* substrate-free ZrO2 film with a thickness of 12 cation layers, cut parallel to the (001) plane of the polar Pca21 crystal, P ∥ c, 2 H2O(ads) per face and 1 H⁺ transferred (+ face → − face) per 27 Å² cell: one-shot HSE06 on r²SCAN+rVV10 orbitals and geometries (remark: not checked against measurements; sensitive to the arrangement of H; the k-mesh can miss a band edge) surface ionization energy at the positive end of the polarization 6.81 eV, ionization energy (IE) at the face with negative polarization charge 5.87 eV, EA (positive polar face) 1.66 eV, E_vac − E_CBM at the negative polar face 0.72 eV, calculated energy gap (counting any surface states) 5.14 eV
* a free-standing (110) film of 4 cation layers cut from non-polar orthorhombic (Pbcn) HfO2, indexed on a 4.9 × 5.7 × 5.2 Å cell, bare: HSE06 on r²SCAN+rVV10 geometries (remark: not checked against measurements; the k-mesh can miss a band edge) ionization energy averaged over both surfaces 7.50 eV, χ (mean of both faces) 1.64 eV, calculated energy gap (counting any surface states) 5.86 eV